DFT results

When gaseous RhO(OH)2 (name: dihydroxooxorhodium) is calculated with ωB97X-D3(BJ), the net atomic charge of rhodium in the Hirshfeld scheme is 0.62 e, the Hirshfeld charge q of the O atom bonded only to the central Rh is -0.26 e, the Hirshfeld charge per hydroxo ligand is -0.18 e, the Hirshfeld spin on Rh is 0.53, the Hirshfeld spin population on the terminal O atom bonded to the central Rh is 0.47 and the Hirshfeld N_α − N_β for each hydroxo ligand is 0.00.

When gaseous RhH2F⁻ (doublet, anion of: fluorodihydridorhodium) is calculated with ωB97X-D3(BJ), the net atomic charge of rhodium in the Hirshfeld scheme is -0.10 e, the Hirshfeld charge q(H) per atom is -0.18 e, the net atomic charge of fluorine in the Hirshfeld scheme is -0.55 e, the Hirshfeld spin on Rh is 1.00, the spin population (Hirshfeld) of each hydrogen atom is 0.00 and the Hirshfeld spin on F is 0.01.

We ran ωB97X-D3(BJ) on gaseous Rh(Me-amd)(CO)⁻ (doublet, anion of: carbonyl(N,N'-dimethylacetamidinato)rhodium) and found that its net atomic charge of rhodium in the Hirshfeld scheme is -0.05 e, its Hirshfeld charge on the N,N'-dimethylacetamidinato ligand is -0.54 e, its q_Hirshfeld(CO) is -0.42 e, its Hirshfeld spin on Rh is 0.87, its Hirshfeld spin population on the N,N'-dimethylacetamidinato ligand is 0.09 and its Hirshfeld spin population on the carbonyl ligand is 0.04.

When gaseous Rh(allyl)(CO)⁻ (doublet, anion of: (allyl)(carbonyl)rhodium) is calculated with ωB97X-D3(BJ), the net atomic charge of rhodium in the Hirshfeld scheme is -0.09 e, the allyl ligand charge (Hirshfeld) is -0.52 e, the q_Hirshfeld(CO) is -0.38 e, the Hirshfeld spin on Rh is 0.65, the Hirshfeld spin population on the allyl ligand is 0.18 and the Hirshfeld spin population on the carbonyl ligand is 0.16.

When gaseous Rh(EtCp)(C2H4) (name: (ethylcyclopentadienyl)(ethylene)rhodium) is calculated with ωB97X-D3(BJ), the net atomic charge of rhodium in the Hirshfeld scheme is 0.30 e, the net charge on the EtCp moiety from Hirshfeld population analysis is -0.08 e and the ethylene ligand charge (Hirshfeld) is -0.22 e.

We ran ωB97X-D3(BJ) on gaseous Rh(EtCp)(CO)2⁺ (doublet, cation of: dicarbonyl(ethylcyclopentadienyl)rhodium) and found that its net atomic charge of rhodium in the Hirshfeld scheme is 0.37 e, its net charge on the EtCp moiety from Hirshfeld population analysis is 0.40 e, its net Hirshfeld charge of each carbonyl (CO) ligand is 0.12 e, its Hirshfeld spin on Rh is 0.52, its Hirshfeld spin population on the ethylcyclopentadienyl ligand is 0.36 and its sum of the C and O Hirshfeld spin populations in each carbonyl ligand is 0.06.

We ran ωB97X-D3(BJ) on gaseous Rh(NO)⁻ (doublet, anion of: nitrosylrhodium) and found that its net atomic charge of rhodium in the Hirshfeld scheme is -0.56 e, its Hirshfeld charge on the nitrosyl ligand is -0.44 e, its Hirshfeld spin on Rh is 0.80 and its Hirshfeld spin population on the nitrosyl ligand is 0.20.

When gaseous RhI(CO)3 (name: tricarbonyliodorhodium) is calculated with ωB97X-D3(BJ), the net atomic charge of rhodium in the Hirshfeld scheme is 0.16 e, the net atomic charge of iodine in the Hirshfeld scheme is -0.24 e, the least positive net Hirshfeld charge on one coordinated CO is -0.01 e and the maximum Hirshfeld partial charge among the CO ligands is 0.05 e.

When gaseous RhHCl2⁻ (doublet, anion of: dichlorohydridorhodium) is calculated with ωB97X-D3(BJ), the net atomic charge of rhodium in the Hirshfeld scheme is 0.04 e, the net atomic charge of hydrogen in the Hirshfeld scheme is -0.09 e, the Hirshfeld charge q(Cl) per atom is -0.47 e, the Hirshfeld spin on Rh is 0.91, the Hirshfeld spin on H is -0.02 and the spin population (Hirshfeld) of each chlorine atom is 0.06.

When gaseous Rh(O2CH)⁺ (doublet, cation of: (formato)rhodium) is calculated with ωB97X-D3(BJ), the net atomic charge of rhodium in the Hirshfeld scheme is 0.92 e, the Hirshfeld charge on the formato ligand is 0.08 e, the Hirshfeld spin on Rh is 0.99 and the Hirshfeld spin population on the formato ligand is 0.01.

When gaseous RhO⁻ (triplet, anion of: rhodium monoxide) is calculated with ωB97X-D3(BJ), the net atomic charge of rhodium in the Hirshfeld scheme is -0.51 e, the net atomic charge of oxygen in the Hirshfeld scheme is -0.49 e, the Hirshfeld spin on Rh is 1.36 and the Hirshfeld spin on O is 0.64.

When gaseous RhF3⁺ (doublet, cation of: rhodium trifluoride) is calculated with ωB97X-D3(BJ) (remark: a ground state's spin is unsure), the net atomic charge of rhodium in the Hirshfeld scheme is 1.20 e, the Hirshfeld charge q(F) per atom is -0.07 e, the Hirshfeld spin on Rh is 0.93 and the spin population (Hirshfeld) of each fluorine atom is 0.02.

We ran ωB97X-D3(BJ) on gaseous RhCp(PMe3)⁺ (doublet, cation of: (cyclopentadienyl)(trimethylphosphine)rhodium) and found that its net atomic charge of rhodium in the Hirshfeld scheme is 0.37 e, its Hirshfeld charge on the Cp ligand is 0.20 e, its Hirshfeld charge on the trimethylphosphine ligand is 0.43 e, its Hirshfeld spin on Rh is 0.69, its Hirshfeld spin population on the Cp ligand is 0.26 and its Hirshfeld ρ_spin(PMe3) is 0.05.

When gaseous RhCp(CO)(SMe2)⁻ (doublet, anion of: carbonyl(cyclopentadienyl)(dimethyl sulfide)rhodium) is calculated with ωB97X-D3(BJ), the net atomic charge of rhodium in the Hirshfeld scheme is 0.06 e, the Hirshfeld charge on the Cp ligand is -0.66 e, the q_Hirshfeld(CO) is -0.40 e, the Hirshfeld charge on the dimethyl sulfide ligand is 0.01 e, the Hirshfeld spin on Rh is 0.69 and the Hirshfeld spin population on the Cp ligand is 0.15.

When gaseous Rh(CNMe)⁺ (triplet, cation of: (methyl isocyanide)rhodium) is calculated with ωB97X-D3(BJ), the net atomic charge of rhodium in the Hirshfeld scheme is 0.69 e, the Hirshfeld charge on the methyl isocyanide ligand is 0.31 e, the Hirshfeld spin on Rh is 1.94 and the Hirshfeld spin population on the methyl isocyanide ligand is 0.06.

We ran ωB97X-D3(BJ) on gaseous Rh(NH3)⁻ (triplet, anion of: amminerhodium) (remark: more diffuse functions might bind the anion more; the ion is at best metastable) and found that its net atomic charge of rhodium in the Hirshfeld scheme is -0.95 e, its Hirshfeld charge on the NH3 ligand is -0.05 e, its Hirshfeld spin on Rh is 1.92 and its NH3 Hirshfeld spin population is 0.08.

We ran ωB97X-D3(BJ) on gaseous Rh(Me-amd)(cod)⁻ (doublet, anion of: (1,5-cyclooctadiene)(N,N'-dimethylacetamidinato)rhodium) (remark: the ion is at best metastable) and found that its net atomic charge of rhodium in the Hirshfeld scheme is 0.33 e, its Hirshfeld charge on the N,N'-dimethylacetamidinato ligand is -0.53 e, its Hirshfeld charge on the 1,5-cyclooctadiene ligand is -0.79 e, its Hirshfeld spin on Rh is 0.62, its Hirshfeld spin population on the N,N'-dimethylacetamidinato ligand is 0.09 and its Hirshfeld spin population on the 1,5-cyclooctadiene ligand is 0.29.